Q: What does HSE06 hybrid DFT give for Cr2MoTe6 [C2/m] (remark: doubtful)?
A: The theoretical band gap is 0.00 eV.

Task: estimate the r2SCAN meta-GGA result for C [Fd-3m].
Answer: theoretical band gap 4.33 eV
Experiment gives it a band gap of 5.5 eV (diamond, 300 K).

Task: estimate the HSE06 hybrid DFT result for WTiSi2C4 [No. 156] (P3m1 order with 30% unlike pairs).
Answer: theoretical band gap 0.00 eV

Q: What does HSE06 hybrid DFT give for Sr2Mg2ZnHg3Si4 [No. 6]?
A: The theoretical band gap is 0.00 eV.

Q: What does HSE06 hybrid DFT give for Bi2AsTe [No. 166]?
A: The theoretical band gap is 0.00 eV.

Q: What does WC give for CuAu5In2 [Pmm2] (+2% biaxial strain in the (010) plane)?
A: The theoretical band gap is 0.00 eV.

Task: estimate the DFT-LDA result for cupric molybdate [No. 15].
Answer: theoretical band gap 0.00 eV

Q: What does DFT-LDA give for C6H4BBrO2 [C2/c] (-2.25% biaxial strain in the (001) plane, other dimensions held)?
A: The theoretical band gap is 3.63 eV.

Q: What does HSE06 hybrid DFT give for Mg2SnHg2S5 [No. 160] (at 8 GPa)?
A: The theoretical band gap is 0.00 eV.

Task: estimate the DFT (PBEsol) result for BaCaSnBiO6 [No. 216] (on the lattice of BaSrSnBiO6).
Answer: theoretical band gap 0.00 eV

Task: estimate the GW (G0W0@PBE) result for MoSTe [P63mc].
Answer: theoretical band gap 0.81 eV

Q: What does DFT (PBEsol) give for Fe2Co2Pd3 [No. 160] (+2.4% biaxial strain in the (0001) plane, other dimensions held)?
A: The theoretical band gap is 0.00 eV.

Q: What does SCAN give for thallium antimony ditelluride [No. 166]?
A: The theoretical band gap is 0.20 eV.

Task: estimate the PBE0 result for K2HgSiTe4 [I-42m] (+0.75% uniaxial strain along [001]).
Answer: theoretical band gap 2.26 eV

Task: estimate the DFT (PBEsol) result for VMo2 [No. 164].
Answer: theoretical band gap 0.00 eV

Q: What does r2SCAN+D3(BJ) give for RuBi4I2 [I4/m]?
A: The theoretical band gap is 0.68 eV.

Q: What does rVV10 give for Pt4SeS5Te2 [P1]?
A: The theoretical band gap is 0.00 eV.

Task: estimate the r2SCAN meta-GGA result for CsMg3ZnPAs2 [No. 25] (-1.5% biaxial strain in the (010) plane).
Answer: theoretical band gap 1.28 eV

Task: estimate the HSE06+D3(BJ) result for C7H8O2Te [No. 2].
Answer: theoretical band gap 2.87 eV

Task: estimate the DFT (PBEsol) result for skutterudite LaOs4As12.
Answer: theoretical band gap 0.00 eV
When LaOs4As12 (Im-3) is measured, the band gap is 0 eV (filled skutterudite, a metal, no gap).

Q: What does RS-DDH give for Ge2H4O2SSe [No. 7]?
A: The theoretical band gap is 4.03 eV.

Task: estimate the evGW@r2SCAN result for Sr2Ga2Se5 [No. 46].
Answer: theoretical band gap 1.23 eV

Task: estimate the HSE06 hybrid DFT result for Hf2RhCu3Al2 [No. 156].
Answer: theoretical band gap 0.00 eV

Q: What does SCAN0 give for Ti2PdS6 [No. 2]?
A: The theoretical band gap is 2.05 eV.